| formula | symmetry | case | theory | remark | result |
|---|---|---|---|---|---|
| Si–O bond-breaking step in the wet etching of SiO2 (modeled by the Si(OH)F2-OSiH3 cluster) by CH3COOH(aq) | - | 3 further explicit waters, etchant at 1 mol/L, an alternative to the lowest path found, associative path | ωB97M-V/SMD//B3LYP-D4 | this method missed its lab check | Gibbs energy barrier at 25 °C (largest rise from the reactants or any minimum reached first) 74.0 kJ/mol |
| indium cluster (n = 6) on a bare monoclinic-phase HfO2(-111) substrate | - | lowest form found, unreacted with the surface | rev-vdW-DF2 | the same calculation in r2SCAN+rVV10 missed its lab check; a larger cell may hold a lower, longer shape; the flat form isn't level | binding energy per atom against isolated adatoms (positive if bound) 0.60 eV; energy to detach one atom as an isolated adatom 0.85 eV; binding energy per atom against free atoms (positive if bound) 1.92 eV; energy to split into adsorbed clusters of 4 and 2 atoms 1.09 eV; energy to split into adsorbed clusters of 3 and 3 atoms 1.25 eV |
| amorphous InGaZnO4 of low density (4.75 g/cm³) | - | Ga atom (with a share of the trapped electrons; neighbours O at 1.94, 1.97 and 1.98 Å; nearest metal Zn at 2.55 Å; 1.5 Å from the defect) at an O vacancy (charge 0; the missing O was bonded to 1 Ga and 2 Zn; nearest metals Ga at 1.5 Å, Zn at 1.7 Å, Zn at 2.8 Å, In at 3.1 Å and Ga at 3.6 Å) | LAK ΔSCF on r2SCAN geometries | not checked against measurements; a learned potential made the glass | core-level Ga 2p binding-energy shift (relative to its element's mean in the defect-free film) -0.09 eV |
| gas-phase reaction Ni(dmap)2 → Ni(CH3NCH2CH(CH3)O)(dmap) + CH3 | - | dmap: 1-dimethylamino-2-propoxide | r2SCAN+rVV10//PBE0-D3(BJ) | not checked against measurements; a ground state's spin is unsure | reaction enthalpy at 298 K 230.5 kJ/mol |
| aqueous cleavage of the Si-C bond of Si(OH)3-CH2NH2 (a cluster model of a low-k film, as made or after a plasma) by acid hydrolysis with H3O⁺ | - | 3 further explicit waters, etchant at 1 mol/L, associative path | ωB97M-V/SMD//B3LYP-D4 | this method missed its lab check | Gibbs energy of the reactant complex relative to the separated reactants (25 °C) -41.7 kJ/mol; Gibbs energy of the first transition state relative to the separated reactants (Si-O forms, 25 °C) -3.5 kJ/mol; Gibbs energy of the intermediate relative to the separated reactants (adduct, 25 °C) -3.6 kJ/mol; Gibbs energy of the second transition state relative to the separated reactants (Si-C breaks and 2 H transfers, 25 °C) 117.9 kJ/mol; Gibbs energy of the product complex relative to the separated reactants (25 °C) -151.2 kJ/mol |
| monoclinic Hf0.5Zr0.5O2 of space group P21/c doped with Y (12.5% of cation sites) and Ti (6.25% of cation sites), compensated by vacancies on 3.12% of O sites | - | stress-free, one quasi-random Hf13Zr13Y4Ti2O62 cell | HSE06 | not checked against measurements | shortest edge of the pseudocubic cell 5.186 Å; middle edge of the pseudocubic cell 5.203 Å; longest edge of the pseudocubic cell 5.321 Å |
| PZT 50/50 | R3m, rhombohedral | interstitial Si (Si_i) | HSE06 | this charge state isn't settled | distance from the Si atom to its nearest neighbour, O (charge +4) 1.69 Å; distance from the Si atom to its nearest neighbour, O (charge +2) 1.64 Å; distance from the Si atom to its nearest neighbour, O (charge 0) 1.67 Å |
| wurtzite gallium nitride | P63mc, hexagonal | vacancy–O defect pair (V_Ga–O_N), charge -2, Cs symmetry, local vibrational mode: the only one, in a phonon gap | r2SCAN | - | share of the mode's kinetic energy (on the defect's O) 0.39; share of the mode's kinetic energy (on a Ga 1.90 Å from the defect's O, the higher in share of 2 such) 0.14; share of the mode's kinetic energy (on a Ga 1.91 Å from the defect's O) 0.14; share of the mode's kinetic energy (on a Ga 1.90 Å from the defect's O, the lower in share of 2 such) 0.14; angle of the motion from the c axis (for the defect's O) 68 degrees |
| 4H-silicon carbide | - | P–B defect pair (P_Si–B_C), in its lowest form at each charge | r2SCAN | not checked against measurements | transition level above valence band (+1/0) 0.01 eV; pressure coefficient of the transition level's height above the valence band (+1/0) 0 meV/GPa; pressure coefficient of the transition level's depth below the conduction band (+1/0) 2 meV/GPa |
| an adlayer of CH3O on Si-terminated C49-TiSi2(021) (axes a < c < b) | - | 1.36 nm² cell | r2SCAN+rVV10//rev-vdW-DF2 | not checked against measurements; the surface itself rearranges; at best metastable in rev-vdW-DF2; may be far too high, as forms that rebuild the surface were set aside | mean formation energy per adsorbate (11.1 per nm², against CH4(g), H2O(g) and H2(g)) 0.30 eV; mean formation energy per adsorbate (13.3 per nm², against CH4(g), H2O(g) and H2(g)) 0.81 eV |
| Lu-substituted GaN in the rocksalt structure (Lu cation-site fraction 25%) | - | stress-free, one quasi-random Ga36Lu12N48 cell | r2SCAN | not checked against measurements | lattice constant a 4.407 Å |
| Cl-adsorbed hcp Ru(11-20) surface with one Cl adatom per surface cell | - | 80 Å² surface cell | r2SCAN + Boltzmann transport | this method missed its lab check | diffuseness 1 - p of electron scattering (share of drift momentum lost, 0 if specular) 0.733; added resistivity times thickness per surface of a thick film (averaged over current directions) 5.64 μΩ cm nm; added resistivity times thickness per surface of a thick film (current along [0001]) 3.01 μΩ cm nm; added resistivity times thickness per surface of a thick film (current along [1-100]) 8.27 μΩ cm nm; diffuse-scattering cross-section per defect 8.3 Å²; rise in resistivity times thickness over the clean surface's, scaled to one defect per nm² 0.64 μΩ cm nm |
| a-In–Ga–Zn–O with cation ratio In:Ga:Zn = 4:1:1 | - | In atom (bonded to 6 O at 2.07 to 2.31 Å), defect-free, quenched sample 1 | r2SCAN | such values missed their lab check, which had only other elements; a learned potential made the glass | quadrupole coupling C_Q of ¹¹⁵In -202 MHz; field-gradient asymmetry η 0.74 |
| amorphous Si3N4 | - | reaction Si-N + H2 → Si-H + H-N of one molecule with one Si-N bond, at one 1.75 Å bond picked as typical, with the attacked Si bonded to 4 N, and the leaving N to 3 Si at angles of 113° and 123° to the bond, at the transition state | r2SCAN+rVV10 | a learned potential made the glass; the attacked bond doesn't fully break | imaginary wavenumber with the rest of the glass held still 1406 cm-1; distance from the attacked Si to the leaving N 1.90 Å; distance from the attacked Si to the molecule's attacking H 1.69 Å; distance from the molecule's attacking H to the transferred H 1.08 Å; distance from the leaving N to the transferred H 1.30 Å |
| Si(100)-2×1:H, with a single H on every dimer atom | - | inhibitor layer of 3-hexyne (bound by hexyne + H* → C6H11*), 1.18 nm² cell | ωB97M-V//r2SCAN+rVV10 | r2SCAN+rVV10 missed its lab check on layers' densities and losses; this layer may not form | saturation coverage (until sites run out or further molecules gain over 0.5 eV less than the first) 3.4 molecules per nm² |
| CH3CH(CH)NC(CH3)NCH(CH)CH3* + O* → CH3CH(C)NC(CH3)NCH(CH)CH3* + OH* on Co(0001) | - | - | r2SCAN+rVV10//rev-vdW-DF2 | the same calculation in rev-vdW-DF2 missed its lab check; its magnetic state may differ from rev-vdW-DF2's | activation barrier from the separately adsorbed reactants 1.63 eV |
| monoclinic arsenic selenide | P21/c, monoclinic | Si-on-As substitution (Si_As), on the 4e site with 3 Se neighbours at a mean 2.42 Å | HSE06 | - | distance from the Si atom to its nearest neighbour, Se (charge +1) 2.26 Å; displacement of the Si atom from the lattice site (charge +1) 0.57 Å; distance from the Si atom to its nearest neighbour, Se (charge -1) 2.39 Å; displacement of the Si atom from the lattice site (charge -1) 0.08 Å |
| the transition state of the gas-phase ligand exchange MoOCl3 + SiH2I2 → MoOCl2I + SiH2ClI | - | doublet path | ωB97X-D3(BJ) | - | magnitude of the imaginary frequency 92 cm-1; total Hirshfeld charge on the first reactant's atoms -0.07 e; net spin population on the first reactant's atoms 0.97 |
| the reaction HN(CH3)2* → N(CH3)2* + H* on Al-terminated RuAl(100) | - | - | harmonic transition-state theory on optB88-vdW//rev-vdW-DF2 | the same calculation in rev-vdW-DF2 missed its lab check on barriers | log10 of the forward rate constant in s⁻¹ (200 °C) 5.0; log10 of the forward rate constant in s⁻¹ (300 °C) 6.5; log10 of the forward rate constant in s⁻¹ (400 °C) 7.5; log10 of the backward rate constant in s⁻¹ (300 °C, per site at unit coverages) 3.4; log10 of the reaction probability per collision from the gas (300 °C) -1.0 |
| Ru2Si | Pnma, orthorhombic | Si vacancy (V_Si) | RPBE | the same calculation in r2SCAN missed its lab check on diffusion in compounds; its lowest form is Ru vacancy plus Ru on Si's site | saddle-point energy relative to the unreconstructed defect (along b) 1.40 eV; migration barrier (along c) 2.59 eV; activation energy of diffusion, formation plus migration (along c, stoichiometric crystal at 300 °C) 4.71 eV; migration barrier counted from the lowest metastable state on its path (along c) 2.28 eV; saddle-point energy relative to the unreconstructed defect (along c) 2.11 eV |
| zinc-blende aluminum phosphide | - | As-on-Al substitution (As_Al) | DD-RSH-CAM | - | highest stable charge 2 e; lowest stable charge 0.00 e |
| H-containing amorphous SiBCN (8 at.% H, simulated as Si28B24N54C8H10) | - | reaction B-C + HF → B-F + H-C of one molecule with one B-C bond, at one 1.78 Å bond picked as typical, with the attacked B bonded to 3 N and 1 C, and the leaving C to 3 B and 1 Si at angles of 81°, 94° and 122° to the bond | PBE0-D3(BJ) on r2SCAN+rVV10 geometries | the glass is a bond-switching model; this glass's gap and easiest reactions may be those of defects | computed gap of the cell at Γ (before the molecule comes) 3.82 eV |
| SnH2Br2 → SnH2Br + Br (gas phase) | - | - | r2SCAN-D4//ωB97X-D3(BJ) | not checked against measurements | bond dissociation energy at 0 K 3.29 eV |
| A-lanthana | - | O–O defect pair (O_i–O_i), in its lowest form at each charge | HSE06 | the pair may not be bound; not checked against measurements | lowest principal value of the elastic dipole (positive if it expands the crystal) (charge 0) 13.2 eV; middle principal value of the elastic dipole (positive if it expands the crystal) (charge 0) 14.1 eV; highest principal value of the elastic dipole (positive if it expands the crystal) (charge 0) 22.6 eV |
| Mg2Ir5GeB2 | P4/mbm, tetragonal | r2SCAN structure | r2SCAN + Boltzmann transport with a constant mean free path | this method missed its lab check; the bands' parts of the mean Hall coefficient nearly cancel, so unequal scattering could change even its sign; so anisotropic that a polycrystal's value can lie far from the mean | apparent carrier density from the size of the mean Hall coefficient at 295 K 7.13 ×10²² cm⁻³; Hall mobility at 295 K per nm of mean free path 0.327 cm²/(V s) |
| freestanding AlN thin film with (0001) orientation and 10 cation layers derived from the wurtzite structure (P63mc) | - | 2×2 cell, with 3 × (F⁻ added on the positive face and H⁺ added on the negative face) per 33 Å² cell | r2SCAN+rVV10 | not checked against measurements | mean bond length of F bound to 1 cation (at the polarization's positive face) 1.66 Å; mean Bader charge of F bound to 1 cation (at the polarization's positive face) -0.86 e; mean bond length of F bound to 2 cations (at the polarization's positive face) 1.91 Å; mean Bader charge of F bound to 2 cations (at the polarization's positive face) -0.89 e; mean bond length of N bound to 4 cations (at the polarization's positive face) 1.90 Å; mean Bader charge of N bound to 4 cations (at the polarization's positive face) -2.39 e |
| ferroelectric lithium tantalate | - | Mo-on-Li substitution (Mo_Li) | HSE06 | - | zero phonon line (electron capture at charge +4) 2.75 eV; relaxation energy (electron capture at charge +4) 1.12 eV; mean phonon energy (electron capture at charge +4) 80 meV; lower bound on the Huang Rhys factor (electron capture at charge +4) 14.1; classical barrier to nonradiative capture (electron capture at charge +4) 0.59 eV; emission peak if radiative (electron capture at charge +4) 1.63 eV |
| gas-phase dissociative electron attachment e⁻ + SeEtF → SeEt + F⁻ | - | - | PBE0-D3(BJ)//ωB97X-D3(BJ) | not checked against measurements | thermochemical threshold energy at 0 K 0.18 eV |
| gas-phase dissociative ionization e⁻ + YMeCl2 → YMeCl + Cl⁺ + 2 e⁻ | - | - | B2GP-PLYP-D3(BJ)//ωB97X-D3(BJ) | not checked against measurements | thermochemical threshold energy at 0 K 18.18 eV |
| cleavage of adsorbed CH2C into CH2* and C* at the IrSi(011) surface terminated by Si atoms (Miller indices for b < a < c) | - | - | RPBE//rev-vdW-DF2 | the barrier may be too low, as DFT didn't follow the whole path | activation barrier from the adsorbed reactant 2.01 eV |
| cubic yttria | - | O vacancy (V_O), net spin 1 μB at charge +1 and 0 μB at charge 0 | HISS | such values missed their lab check | emission width at 0 K (electron capture at charge +1) 0.47 eV |
| zinc-blende SiGe | - | O–B defect pair (O_i–B_Ge), an ordered alloy, in its lowest form at each charge | HSE06 | not checked against measurements | lowest principal value of the elastic dipole (positive if it expands the crystal) (charge -1, Fermi level at the valence band top) -7.9 eV; middle principal value of the elastic dipole (positive if it expands the crystal) (charge -1, Fermi level at the valence band top) -7.9 eV; highest principal value of the elastic dipole (positive if it expands the crystal) (charge -1, Fermi level at the valence band top) 8.0 eV |